Simulation summary

orthorhombic NScTi$_{2}$ (Cmmm) was studied in r2SCAN+rVV10, where its principal plasma energy ratio ħω_p,mid/ħω_p,max equals 0.93, its flat-surface solar absorptance equals 46 %, its visible light transmission (VLT) at 10 nm film thickness equals 30 %, its plasmonic quality factor −ε$_{1}$/ε$_{2}$ at 633 nm equals 0.23, its optical reflectivity at a wavelength of 633 nm equals 58 % and its difference in reflectivity between polarization directions at a wavelength of 633 nm equals 8 points. Within r2SCAN, elpasolite InKRb2F6 is found to have a high-frequency dielectric constant ε$_{∞}$ (r2SCAN) of 2.02. Within r2SCAN, monoclinic NiSiZr$_{2}$ (11$\bar{2}$) (P2$_{1}$/m) (non-spin-polarized) is found to have a work function φ of 4.10 eV. Within HSE06, monoclinic KNO$_{2}$ (P2$_{1}$/c) is found to have a computed direct gap E$_{g}$^dir of 4.56 eV. tetragonal Fe$_{6}$GeRh (P4/mmm) was studied in r2SCAN, where its calculated density equals 8.45 g/cm^3, its energy above the convex hull of competing phases equals 80 meV per atom, its cohesive energy of the solid equals 4.73 eV/atom and its density of states at the Fermi energy equals 0.58 per eV per atom. Within perturbation theory (r2SCAN), monoclinic BiO$_{2}$Rb (C2/c) is found to have an electronic contribution to the dielectric constant as entered in AMSET of 3.8. Within an optimally tuned hybrid with spin-orbit coupling, rhombohedral ordered Mg$_{0.8}$Hg$_{0.2}$S (R3m) is found to have a computed band gap of 2.83 eV. rhombohedral C$_{2}$LuTa (R$\bar{3}$m) was studied in PBEsol, where its shear elastic modulus equals 179 GPa and its Young's modulus equals 429 GPa.